{"formula": "Na₂Co₃Fe₃Se₆", "sg": "P3, #143", "xc": "r2SCAN", "net moment [μB per atom]": 0.07}